DD-r2SCAN + one-dimensional multiphonon theory with HSE06 coupling gives the (V$_{\mathrm{Ge}}$–N$_{\mathrm{Ge}}$) defect complex in Ge (spin state with total moment 1 μB for defect charge 0 and 0 μB for defect charge -1) (remark: the spin is unsure; a lower electronic state was found; depends on the cell's size; from an extrapolated curve; near or past the s-wave limit, so it only shows fast capture; such values missed their lab check badly, and real capture can be far faster) a direct MPE hole capture cross section at 300 K (initial charge -1) of 2.3e-13 cm².

HISS + one-dimensional multiphonon theory with HSE06 coupling gives the (V$_{\mathrm{N}}$–V$_{\mathrm{Ga}}$) defect complex in GaN (gallium nitride) (spin state with total moment 1 μB for defect charge +1 and 0 μB for defect charge 0) (remark: from an extrapolated curve; depends on where the coupling is taken; such values missed their lab check badly, and real capture can be far faster) a direct MPE hole capture cross section at 300 K (initial charge 0) of 8.4e-18 cm².

r2SCAN + one-dimensional multiphonon theory with HSE06 coupling predicts that the point defect C$_{\mathrm{O}}$ in monoclinic HfO$_2$ (oxygen site having 4 hafnium neighbours, mean distance 2.20 Å, excess of spin-up over spin-down worth 0 μB at charge 0 and 1 μB at charge -1) (remark: one charge is never the lowest (negative U); the spin is unsure; a lower electronic state was found; the carrier changes its orbital on the way; one vibration describes it poorly; from an extrapolated curve; near or past the s-wave limit, so it only shows fast capture; such values missed their lab check badly, and real capture can be far faster) has a direct multiphonon electron capture cross-section at 300 K, charge state 0 of 6.9e-15 cm².

HISS + one-dimensional multiphonon theory with HSE06 coupling gives Re on Si's site in 4H-SiC [P63mc] (on the quasi-cubic site of Si, net spin 2 μB at charge +1 and 1 μB at charge 0) (remark: from an extrapolated curve; other routes probably dominate; depends on where the coupling is taken; such values missed their lab check badly, and real capture can be far faster) a direct multiphonon electron capture cross-section at 300 K, charge state +1 of 1.4e-20 cm².